Computed values

compound, system, functional, force on SiH at 6.84 fs (positive back toward the surface) [eV/Å], force on SiH at 14.16 fs (positive back toward the surface) [eV/Å], force on SiH at 22.79 fs (positive back toward the surface) [eV/Å], force on SiH at 32.39 fs (positive back toward the surface) [eV/Å], force on SiH at 44.21 fs (positive back toward the surface) [eV/Å], force on SiH at 58.69 fs (positive back toward the surface) [eV/Å]
"initially bare Si(100), with buckled dimers (p(2×2)), then modified (added H: 5.1 per nm²)", "recoil ejection of SiH from the surface, kick along the outward normal to the group SiH as a whole, which has 3 Si-Si bonds to the surface and whose Si lies 1.39 Å below the highest atom, 1.18 nm² cell at 0 K, one trajectory after a recoil of 9.696 eV", r2SCAN molecular dynamics, 3.59, 4.73, 3.49, 1.82, 1.47, 0.95